compound	space group	case	theory	E_vac − E_CBM [eV]
(100)-oriented Cd₄HgTe₅ surface	I4̄, No. 82	20.5-Å-thick slab	PBE0@PBE	3.96